Simulation summary

Formula  Theory  r(Nb–N) for the bond formed in the first product [Å]  Nb–N Mayer bond order in the first product (new bond)  Charge on Nb in the first product from Hirshfeld population analysis [e]  new H–I bond length in the second product [Å]  MBO of the newly formed H–I bond in product 2
protolysis reaction NbI₅(g) + (CH₃)₂NNH₂(g) → Nb(CH₃N(CH₃)NH)I4(g) + HI(g)  ωB97X-D3(BJ)  1.90  1.64  0.57  1.61  0.99